Computed values

surface reaction CCHCHCHCHC(ads) + O(ads) → CCHCHCCHC(ads) + OH(ads) on Ru(0001)
functional: harmonic transition-state theory on optB88-vdW//rev-vdW-DF2
remark: the same calculation in rev-vdW-DF2 missed its lab check on barriers
base-10 logarithm of the per-site forward rate constant in s⁻¹ at 200 °C and unit coverages: -1.0
base-10 logarithm of the per-site forward rate constant in s⁻¹ at 300 °C and unit coverages: 1.6
base-10 logarithm of the per-site forward rate constant in s⁻¹ at 400 °C and unit coverages: 3.4
log10 of the backward rate constant in site⁻¹ s⁻¹ at 300 °C and unit coverages: 4.9

dissociation of adsorbed MoO2Cl2 into adsorbed MoO2Cl and Cl on Zn-precovered Mo(110) (14.3 Zn atoms per nm²), 1.12 nm² cell
functional: harmonic transition-state theory on optB88-vdW//rev-vdW-DF2
remark: the same calculation in rev-vdW-DF2 missed its lab check on clean surfaces' barriers; may be too fast, as any rise to the separated fragments isn't counted
log10 of the forward rate constant in s⁻¹ at 200 °C: 11.0
log10 of the forward rate constant in s⁻¹ at 300 °C: 11.3
log10 of the forward rate constant in s⁻¹ at 400 °C: 11.5
reactive sticking coefficient at 300 °C (log10): 0.0